Calculated properties

| Crystal | Symmetry | System | Functional | Remark | Transverse strain ε⊥ orthogonal to [21̄1̄0] and the load under an applied tensile strain of 10.6% [%] | Transverse strain ε⊥ orthogonal to [21̄1̄0] and the load under an applied tensile strain of 11.2% [%] | Transverse strain ε⊥ orthogonal to [21̄1̄0] and the load under an applied tensile strain of 12.5% [%] |
|---|---|---|---|---|---|---|---|
| ruthenium | P6₃/mmc | ordered alloy with phosphorus at a site fraction x = 1/16 on the ruthenium sublattice, neutral Ru15P cell of symmetry Pm, in tension along [0001], other stresses relaxed | r2SCAN | run without spin, though a magnetic state lies lower at the highest stress; the cell distorts with no load, and only one orientation of that was followed | -1.9 | -2.1 | -2.3 |